First-principles data

PBEsol run on Fe6Ni2As3P (Pm) finished: average nearest-neighbor distance around P (CN = 9) = 2.334 Å, average nearest-neighbor distance around As (CN = 9) = 2.402 Å